Simulation summary

compound  symmetry  case  method  result
Ta3WMo2  Cmmm  -  HSE06  D(E) averaged from about 0.2 eV below to about 0.2 eV above EF 0.641 states/eV per atom
L12 zirconium trialuminide  Pm-3m  vanadium-on-zirconium substitution, 1 in 8  HSE06  D(E) averaged from about 0.4 eV below to about 0.4 eV above EF 0.387 states/eV per atom
HfTaNb4N6  P-6m2  Bi substituting for Nb (site 1 of 2), 25% Bi  r2SCAN+rVV10  D(E) averaged from about 0.4 eV below to about 0.4 eV above EF 0.255 states/eV per atom
BaSr3S4  P4/mmm  (110) surface, 6.1 Å film  HISS  calculated bandgap 3.9 eV